Calculations on the (010) surface plane of Bi<sub>2</sub>MgO<sub>5</sub> (bismuth magnesium oxide) (Pbca) with DFT-r2SCAN (remark: on (010), next to Bi and O) yield an energy of H2's fragments side by side in r2SCAN of 0.23 eV. With DFT-r2SCAN, we obtain for Mg<sub>2</sub>NbN<sub>3</sub> (magnesium niobium nitride) (C2/m) a density of 4.88 g/cm³, an energy above competing phases of 17 meV/atom and a cohesive energy of 5.26 eV/atom. With r2SCAN+rVV10, we obtain for the (101) surface of TmAgTe2 (P-421m) a surface energy of 0.65 J/m2. Calculations on LiNi<sub>3</sub>O<sub>4</sub> (lithium nickel oxide) (C2/m) with r2SCAN+U yield a volume of 8.8 Å³/atom. With DFT-r2SCAN, we obtain for Pd<sub>9</sub>ZnSb<sub>2</sub> (palladium zinc antimonide) (P4/mmm) a shear modulus of 54 GPa and a Young's modulus of 147 GPa. With DFT-r2SCAN, we obtain for the Nb-W compound Nb<sub>3</sub>W<sub>5</sub> (Im-3m) a net magnetic moment of 0.00 μB/atom. With DFT-r2SCAN, we obtain for TiWC<sub>2</sub> (titanium tungsten carbide) (R-3m) a formation energy of -0.50 eV/atom. Calculations on ordered MnNiGe<sub>0.5</sub>Si<sub>0.5</sub> (Pmn2<sub>1</sub>) with DFT-r2SCAN yield a density of 7.21 g/cm³, an energy above competing phases of 10 meV/atom, a cohesive energy of 4.46 eV/atom and a states at Fermi level of 0.34 per eV per atom. Calculations on the (100) surface plane of FeNiAs<sub>4</sub> (iron nickel arsenide) (P2<sub>1</sub>/c) with DFT-r2SCAN yield a surface energy of 0.87 J/m2. With DFT-r2SCAN, we obtain for Ni<sub>2</sub>PdTe<sub>4</sub> (nickel palladium telluride) (Fd-3m) a formation energy of -0.27 eV/atom. Calculations on Li in an interstitial position (Li<sub>i</sub>) in ordered InTe<sub>0.5</sub>S<sub>2.5</sub> (P1) with the study of a defect (r2SCAN+rVV10, against HSE06's band edges) yield a defect's formation energy in mid-gap, under the growth that favours it of 0.26 eV and an interstitial's formation energy in mid-gap, from its element of -2.55 eV. Calculations on monoclinic Nb<sub>6</sub>C<sub>5</sub> (C2/m) with DFT-r2SCAN yield a density of 7.63 g/cm³, an energy above competing phases of -65 meV/atom, a cohesive energy of 7.67 eV/atom and a states at Fermi level of 0.36 per eV per atom. With DFT-r2SCAN, we obtain for Pd as a dilute alloying solute in HfTa<sub>5</sub>C<sub>6</sub> (hafnium tantalum carbide) (C2/m) a heat of solution of Pd of 3.40 eV, a heat of solution of Pd at saturation of 3.78 eV and a change of volume by one atom of Pd of 1.0 Å³. Calculations on the Li-Pt-Zn compound Li<sub>5</sub>PtZn<sub>2</sub> (Pbam) with DFT-r2SCAN yield a volume of 14.8 Å³/atom. With r2SCAN+rVV10, we obtain for SrRhSn4 (Cmcm) a density of 7.49 g/cm³, an energy above competing phases of 26 meV/atom, a cohesive energy of 4.11 eV/atom and a states at Fermi level of 0.40 per eV per atom. Calculations on manganese orthovanadate (Mn<sub>3</sub>V<sub>2</sub>O<sub>8</sub>) (Cmce) with DFT-r2SCAN yield a net magnetic moment of 0.00 μB/atom. With DFT-r2SCAN, we obtain for MnCo<sub>3</sub>Si<sub>4</sub> (manganese cobalt silicide) (R3) a density of 6.61 g/cm³, an energy above competing phases of 32 meV/atom, a cohesive energy of 4.93 eV/atom and a states at Fermi level of 0.07 per eV per atom. With DFT-r2SCAN, we obtain for Nb<sub>2</sub>Mn<sub>3</sub>Si (niobium manganese silicide) (P6<sub>3</sub>/mmc) a shear modulus of 113 GPa and a Young's modulus of 279 GPa. Calculations on the Ta-Nb-Rh compound Ta<sub>2</sub>NbRh<sub>3</sub> (Pmma) with DFT-r2SCAN yield a volume of 15.6 Å³/atom. Calculations on the (10-11) surface plane of boron subarsenide (B<sub>6</sub>As) with HSE06, as a correction to r2SCAN+rVV10 (remark: about 0.5 eV less on a face of like energy) yield an ionisation energy by HSE06 of 7.03 eV and an electron affinity by HSE06 of 3.62 eV. Calculations on La2Cu9In3 (Pnnm) with DFT-r2SCAN yield an energy of the cheapest swap of two unlike atoms of -0.04 eV. With derived from HSE06, and from the study of doping limits (r2SCAN+rVV10, against HSE06's band edges), we obtain for MgHg3Te4 (P-43m) a span between the two doping limits of 1.00 eV. With DFT-r2SCAN, we obtain for Ba<sub>2</sub>Fe<sub>2</sub>OS<sub>2</sub>F<sub>2</sub> (I4/mmm) a net magnetic moment of 0.00 μB/atom. Calculations on the Sr-Au-Cd compound Sr<sub>4</sub>AuCd<sub>3</sub> (P4/mmm) with DFT-r2SCAN yield a volume of 31.4 Å³/atom. Calculations on the (001) surface of Er2Ni2Al (Immm) with DFT-r2SCAN yield an adsorption energy of whole N2 in r2SCAN of -0.77 eV. Calculations on the (112) surface plane of Pd<sub>5</sub>InAs (palladium indium arsenide) (P4/mmm) with DFT-PBEsol yield a work function of 4.83 eV. With r2SCAN+rVV10 with the RPA's correction, we obtain for a neutral Cu monovacancy (V<sub>Cu</sub>) in sulvanite-type copper tantalum telluride an energy of a vacancy of Cu with the RPA's correction of 1.22 eV. Calculations on ZnGa<sub>3</sub>ON<sub>3</sub> (Pmn2<sub>1</sub>) with DFT-r2SCAN yield a shear modulus of 93 GPa and a Young's modulus of 238 GPa. With derived from HSE06, and from the study of self-trapping (r2SCAN, with the carrier's self-interaction removed), with any spin-orbit correction, we obtain for CuMg<sub>2</sub>AlS<sub>4</sub> (copper magnesium aluminum sulfide) (I-42m) a calculated band gap, with any spin-orbit shift, less the depth of the self-trapped hole's level of 3.07 eV. With DFT-r2SCAN, we obtain for Ti as a dilute alloying solute in Ta-W compound Ta<sub>3</sub>W (Immm) a heat of solution of Ti of 0.16 eV, a heat of solution of Ti at saturation of 0.16 eV and a change of volume by one atom of Ti of -1.2 Å³. With DFT-HSE06, we obtain for Rb2CaBr4 (I4/mmm) a calculated least direct gap of 5.49 eV. Calculations on the Gd-Co-Al compound Gd<sub>2</sub>Co<sub>2</sub>Al (Immm) with DFT-r2SCAN yield a density of 7.94 g/cm³, an energy above competing phases of 32 meV/atom, a cohesive energy of 4.45 eV/atom and a states at Fermi level of 0.76 per eV per atom.